Simulation summary

1. GeS4Si [I-4], (100) facet: r2SCAN+rVV10 (remark: may be polar) surface energy 0.77 J/m2
2. NTaW [P4/nmm], (001) facet: r2SCAN+rVV10 surface energy 1.86 J/m2